DFT results

[PBEsol] Ti2Pt (I4/mmm), Co_Pt, 1 of 9 replaced: energy of substitution = 1.3 eV
[SevenNet-l3i5 (machine-learned potential)] Na2ScAgF6 (R3), H substituting for F (4-fold site), 1 in 24: energy of substitution = 4.8 eV
[r²SCAN+D3(BJ)] Bi3Se4 (R-3m), Zr_Bi (site 2 of 2), 1 of 12 replaced: energy of substitution = -1.8 eV
[optB88-vdW] Hf6IrSb2 (P31m), Bi_Sb, 1 of 6 replaced (remark: doubtful: it includes the strain energy of another functional's geometry): energy of substitution = 1.0 eV
[MACE-MPA-0 (machine-learned potential)] Sc3Ir2Ni (P-3m1), Co_Ir (site 2 of 3), 1 of 12 replaced: energy of substitution = 1.2 eV
[r²SCAN] Y2Cu2Te (P-6m2), Fe_Cu (site 2 of 2), 1 of 12 replaced: energy of substitution = 1.1 eV
[SevenNet-l3i5 (machine-learned potential)] CaY2Au2CuIn3 (Cm), Pd substituting for Au, 1 in 6: energy of substitution = -0.2 eV
[r²SCAN+D3(BJ)] LaInOSe2 (Aem2), Y_La, 1 of 8 replaced: energy of substitution = 0.2 eV
[r²SCAN-L] Hf2SnSe6, Pb_Sn in a sheet, 1 of 4 replaced (remark: doubtful: it includes the strain energy of another functional's geometry): energy of substitution = 0.9 eV
[LDA] Mg2LaZnP3 (P63/mmc), Sb_P (3-fold site), 1 of 18 replaced (remark: doubtful: it includes the strain energy of another functional's geometry): energy of substitution = 1.0 eV
[SevenNet-l3i5 (machine-learned potential)] double perovskite MgLa2GeO6, Pb_La, 1 of 6 replaced: energy of substitution = 7.0 eV
[optPBE-vdW] TaCoNiSi3 (R3m), As_Si (next to 3 Co and 1 Ni), 1 of 12 replaced (remark: doubtful: it includes the strain energy of another functional's geometry): energy of substitution = 0.7 eV
[SevenNet-l3i5 (machine-learned potential)] ScNiZn4 (Pmma), Hf_Sc, 1 of 4 replaced (remark: doubtful: it relaxed to a cell whose proportions differ from the given one's by over 8%): energy of substitution = 0.4 eV
[OFR2] Ba2GaTe4 (P21/m), P_Te (site 2 of 3), 1 of 16 replaced (remark: doubtful: it includes the strain energy of another functional's geometry): energy of substitution = 1.9 eV
[PET-MAD-S 1.6+D3(BJ) (machine-learned potential)] TiSn4S2Se8 (P3m1), Cl_S (site 2 of 2), 1 of 6 replaced: energy of substitution = -0.5 eV
[r²SCAN] Al6P2AsSb3 (P3m1), Se_Sb (site 1 of 3), 1 of 12 replaced (remark: doubtful): energy of substitution = -0.5 eV
[r²SCAN+SOC] Sc3VRu4 (P4/mmm), Mg substituting for Sc (14-fold site), 1 in 12: energy of substitution = 1.4 eV
[LDA] ScTl2BiS4 (P2/m), Ge_Bi, 1 of 4 replaced (remark: doubtful: it includes the strain energy of another functional's geometry): energy of substitution = 0.6 eV
[optB88-vdW] A15 Mo3Ge (Pm-3n), Ni substituting for Ge, 1 in 8 (remark: doubtful: it includes the strain energy of another functional's geometry): energy of substitution = 0.2 eV
[HSE06] MgCd5Se2Te4 (P3m1), Br substituting for Te (site 3 of 4), 1 in 12: energy of substitution = 0.8 eV
[LDA] ordered HfS1.2Te0.8 (P3m1), P_S (site 2 of 6), 1 of 18 replaced (remark: doubtful: it includes the strain energy of another functional's geometry): energy of substitution = 2.6 eV
[LDA] Bi3InSe6 (Cmc21), Cd substituting for In, 1 in 4 (remark: doubtful: it includes the strain energy of another functional's geometry): energy of substitution = 1.1 eV
[PET-OMat-S (machine-learned potential)] Hf3ZrRh2 (P4mm), Nb substituting for Zr, 1 in 4: energy of substitution = 0.4 eV
[r²SCAN+rVV10] CuO (copper monoxide) (P42/mmc), Ti_Cu, 1 of 16 replaced (remark: doubtful: it includes the strain energy of another functional's geometry): energy of substitution = -5.5 eV